Simulation summary

At the DFT (r2SCAN) level, Cu2CdGeTe2S2 (No. 42) shows a nearest neighbours (Ge–S) of 2.30 Å, a nearest neighbours (Cu–S) of 2.32 Å, a nearest neighbours (Cu–Te) of 2.57 Å and a nearest neighbours (Cd–S) of 2.62 Å.